Within r2SCAN, a Ga atom (bonded to 4 O; to 5 O without the defect; 2.13 Å from the defect) at an O vacancy (charge 0; the missing O was bonded to 3 Ga; nearest metals Ga at 1.5 Å, Ga at 1.8 Å, Ga at 2.1 Å, Ga at 3.2 Å and Ga at 3.5 Å) in amorphous oxide of In and Ga in the atomic ratio 1:5 (remark: not checked against measurements; a learned potential made the glass; with the core hole its sign may differ) is found to have an initial-state Ga 1s binding-energy shift (relative to its element's mean in the defect-free film) of 0.25 eV and an initial-state Ga 1s binding-energy shift (relative to the same atom without the defect) of 0.32 eV. polar orthorhombic (Pca21) Hf0.5Zr0.5O2 with Ce on 25% of the cation sites (stress-free, one quasi-random Hf12Zr12Ce8O64 cell, single domain, axis 1 the long one and 3 along the polarization as counted from fluorite) was studied in r2SCAN+rVV10 (remark: not checked against measurements), where its piezoelectric constant e31 equals -0.71 C/m², its piezoelectric constant e32 equals -1.20 C/m², its piezoelectric constant e15 equals -0.07 C/m² and its piezoelectric constant e24 equals 0.71 C/m². C2H2 adsorbed on Si-terminated TiSi2(111) (Strukturbericht C54) was studied in r2SCAN+rVV10//rev-vdW-DF2 (remark: the same calculation in rev-vdW-DF2 missed its lab check), where its adsorption energy (negative if bound) equals -2.61 eV and its formation energy (against CH4(g) and H2(g)) equals 2.30 eV. Within HSE06 on r2SCAN geometries, an O atom (bonded to 2 In and 1 Zn; 2.86 Å from the defect) at an O vacancy holding two H (charge +2; as one H on metal and a hydroxyl; the missing O was bonded to 2 In and 1 Zn; nearest metals In at 2.1 Å, In at 2.1 Å, Zn at 2.6 Å, Zn at 3.6 Å and Zn at 3.6 Å) in underdense amorphous InGaZnO4 of density 5.53 g/cm³ (remark: such values missed their lab check; a learned potential made the glass) is found to have a quadrupole coupling C_Q of ¹⁷O of 4.35 MHz. The initial uptake of bis(ethylcyclopentadienyl)ruthenium after the inhibitor acetic acid (100 Pa; a full layer wherever it stays) on bare Cu(111) versus methylated amorphous SiO2 (a model of SiOCH), with 2.8 Si-CH3 and 1.4 OH per nm² (precursor at 10 Pa) was studied in transition-state theory on rev-vdW-DF2//r2SCAN+rVV10 (no better than guessing on published processes) (remark: this method missed its lab check on sticking probabilities; first steps on ideal surfaces, not a film's selectivity; one patch of a glass that a learned potential made; the slab may have a lower form; this approach missed its lab check on selectivity; uptake on Cu(111) is rough), where its log10 of the uptake rate on Cu(111) over that on SiOCH (150 °C) equals -23.8 and its log10 of the uptake rate on Cu(111) over that on SiOCH (250 °C) equals -20.2. Cl substituting for Al at the Σ5 (210)[001] symmetric tilt grain boundary in NiAl with the CsCl structure (ground-state solute position, one solute per 0.73 nm² of boundary) was studied in r2SCAN, where its shortest Cl-Ni distance from the solute equals 2.23 Å, its shortest Cl-Al distance from the solute equals 2.96 Å, its Bader charge of the Cl solute equals -0.62 e and its Voronoi volume of the Cl solute equals 14.5 Å³. Within r2SCAN+rVV10, one W atom on free-standing monolayer 1H-MoSe2 with two Se vacancies, one in each face and as close as they can be (where it lands) is found to have a Bader charge of W of 0.26 e, a Hirshfeld moment of W of 0.00 μB, a net spin moment of 0 μB, a shortest W-Mo distance of 2.39 Å and a shortest W-Se distance of 2.77 Å. the first transition state in the aqueous cleavage of the As-O bond of As(OH)2-OAs(OH)2 (a cluster model of the native oxide of a III-V compound of As) by water (3 further explicit waters, in pure water, associative path; at this point: As-O forms) was studied in B3LYP-D4/C-PCM, where its As-O distance (bond to the leaving group) equals 2.152 Å, its magnitude of the imaginary frequency equals 30 cm-1, its As-O distance (forming bond) equals 3.073 Å and its angle between the forming bond and the bond to the leaving group equals 175 degrees. Within optB88-vdW//r2SCAN+rVV10, an inhibitor layer of (diethylamino)trimethylsilane (bound by SiMe3(NEt2) → SiC7H18N* + ½ H2) on clean (110) facet of W (1.48 nm² of surface per supercell) (remark: r2SCAN+rVV10 missed its lab check on layers' densities and losses) is found to have a reaction energy per added molecule (from 0 to 0.7 per nm²) of -1.21 eV, a reaction energy per added molecule (from 0.7 to 1.3 per nm²) of -1.14 eV and a reaction energy per added molecule (from 1.3 to 2 per nm²) of -1.02 eV. Within r2SCAN-D4//ωB97X-D3(BJ), the vapor-phase elimination of atomic F from NbF2Cl2 to give NbFCl2 (remark: not checked against measurements) is found to have a bond dissociation energy at 0 K of 5.69 eV. Within HSE06, a vacancy–N defect pair (V_Al–N_O) in alpha-aluminium oxide in R-3c, No. 167 (charge -1, spin 1/2, about C1 symmetry, nucleus: O with 4 Al at 1.87 to 1.97 Å, 2.78 Å from the atom with the most spin) is found to have a net p spin on the atom (in its PAW sphere) of 0.013 electrons. Within DD-PBE0 on HSE06 geometries, W at an interstitial site in 4H-carborundum (4H polytype, charge +1, spin 1/2, about C3v symmetry, nucleus: Si with 4 C at 1.88 to 1.89 Å, 3.67 Å from the atom with the most spin, mean of 3 alike) (remark: the isotropic part lacks core polarization) is found to have an isotropic ²⁹Si hyperfine coupling a of -14.2 MHz and an axial ²⁹Si hyperfine coupling b (A∥ = a + 2b) of -1.23 MHz.